{"compound": "Li2O(001) surface", "space_group": "Pnma, orthorhombic", "system": "t_film = 14.6 Å", "method": "EV93", "ionization potential [eV]": 3.4}
{"compound": "VSiSb(100) surface", "space_group": "P4/nmm, tetragonal", "system": "t_film = 3.5 Å", "method": "r2SCAN+rVV10", "ionization potential [eV]": 4.6}
{"compound": "CaGe2As2", "space_group": "R-3m", "system": "sheet, 3 layers", "method": "HSEsol", "ionization potential [eV]": 3.8}
{"compound": "SiC", "system": "P substituting for Si in a sheet, 4.17% P", "method": "TASK", "ionization potential [eV]": 2.9}
{"compound": "K2TlVSe4(100) surface", "space_group": "I-42m, tetragonal", "system": "t_film = 7.8 Å", "method": "DFT-r2SCAN", "ionization potential [eV]": 5.7}
{"compound": "Na4TlI5(001) surface", "space_group": "Immm, orthorhombic", "system": "t_film = 11.5 Å", "method": "DFT-r2SCAN", "ionization potential [eV]": 5.3}
{"compound": "Sr2Ag2PBi(11-20) surface", "space_group": "P3m1, trigonal", "system": "t_film = 6.9 Å", "method": "DFT-r2SCAN", "ionization potential [eV]": 4.1}
{"compound": "Na2PdSe2", "space_group": "Cmc21", "system": "(100) surface, 7.4 Å film", "method": "optB88-vdW", "ionization potential [eV]": 3.9}
{"compound": "HfSn2Se6", "system": "two-dimensional (2D) nanosheet", "method": "DFT-HSE06", "ionization potential [eV]": 6.8}
{"compound": "Cu2MoSe4", "space_group": "I-42m, tetragonal", "system": "two-dimensional (2D) nanosheet, N = 3 layers", "method": "HSE12s", "ionization potential [eV]": 6.0}
{"compound": "Cd5SSeTe3(010) surface", "space_group": "Cm, monoclinic", "system": "t_film = 6.7 Å", "method": "DFT-r2SCAN", "ionization potential [eV]": 5.7}
{"compound": "Cd3Zn2Se2Te3", "space_group": "Imm2", "system": "(100) surface, 4.3 Å film", "method": "DFT-PBEsol", "ionization potential [eV]": 5.2}
{"compound": "Bi2Sb4SeTe8", "space_group": "C2/m, monoclinic", "system": "two-dimensional (2D) nanosheet, 1-layer", "method": "HSE06+D3(BJ)", "ionization potential [eV]": 5.3}
{"compound": "ordered Zr0.75Ti0.25Se2", "space_group": "R-3m, rhombohedral", "system": "two-dimensional (2D) nanosheet, 1-layer", "method": "HISS", "remark": "doubtful: this k-mesh is coarse for a metal", "ionization potential [eV]": 6.3}
{"compound": "CsYCdBr6(11-20) surface", "space_group": "P312, trigonal", "system": "t_film = 7.2 Å", "method": "DFT-r2SCAN", "ionization potential [eV]": 7.0}
{"compound": "Ga2Al2NP3", "space_group": "Cm", "system": "(010) surface, 7.3 Å film", "method": "TASK", "ionization potential [eV]": 5.8}
{"compound": "ordered InP0.2As0.8(100) surface", "space_group": "Imm2, orthorhombic", "system": "t_film = 8.5 Å", "method": "HSE03", "ionization potential [eV]": 5.3}
{"compound": "CaO2(010) surface", "space_group": "Pna21, orthorhombic", "system": "t_film = 7.2 Å", "method": "N12-SX", "ionization potential [eV]": 5.1}
{"compound": "ZrS2I2", "space_group": "C2/m", "system": "sheet, 1 layer", "method": "r2SCAN+D3(BJ)", "ionization potential [eV]": 6.4}
{"compound": "KCaSbI6(11-20) surface", "space_group": "P312, trigonal", "system": "t_film = 15.7 Å", "method": "DFT-r2SCAN", "ionization potential [eV]": 6.4}
{"compound": "Mo2N3(010) surface", "space_group": "Cm, monoclinic", "system": "t_film = 4.3 Å", "method": "DFT-HSE06", "ionization potential [eV]": 3.9}
{"compound": "ordered InSe0.5S0.5", "space_group": "P63mc, hexagonal", "system": "two-dimensional (2D) nanosheet, N = 2 layers", "method": "rVV10", "ionization potential [eV]": 5.9}
{"compound": "In2Ga3PAs4(100) surface", "space_group": "Imm2, orthorhombic", "system": "t_film = 8.2 Å", "method": "DFT-r2SCAN", "ionization potential [eV]": 5.2}
{"compound": "ordered Mg0.5Zn0.5O(001) surface", "space_group": "I41/amd, tetragonal", "system": "t_film = 8.5 Å", "method": "DFT-r2SCAN", "ionization potential [eV]": 4.6}
{"compound": "KMnCl3(100) surface", "space_group": "P4/mbm, tetragonal", "system": "t_film = 10.3 Å", "method": "DFT-PBEsol", "remark": "not the ground state", "ionization potential [eV]": 5.2}
{"compound": "Ba2GaAsP(100) surface", "space_group": "Pmmn, orthorhombic", "system": "t_film = 8.6 Å", "method": "DFT-r2SCAN", "ionization potential [eV]": 3.9}
{"compound": "LiAlSe2(110) surface", "space_group": "I-42d, tetragonal", "system": "t_film = 6.2 Å", "method": "DFT-PBEsol", "ionization potential [eV]": 6.0}
{"compound": "In3GaN2As2", "space_group": "Cm", "system": "(010) surface, 3.8 Å film", "method": "HISS", "ionization potential [eV]": 6.1}
{"compound": "Hg3SeTe2(010) surface", "space_group": "Imm2, orthorhombic", "system": "t_film = 13.6 Å", "method": "DFT-PBEsol", "ionization potential [eV]": 4.9}
{"compound": "Fr2Ni3S4(110) surface", "space_group": "Fmmm, orthorhombic", "system": "t_film = 7.6 Å", "method": "HISS", "ionization potential [eV]": 3.6}
{"compound": "AgAsO3", "space_group": "C2/m", "system": "(110) surface, 12.2 Å film", "method": "DFT-PBEsol", "ionization potential [eV]": 6.2}
{"compound": "MgHg2S3(100) surface", "space_group": "Cmc21, orthorhombic", "system": "t_film = 18.4 Å", "method": "N12", "ionization potential [eV]": 5.8}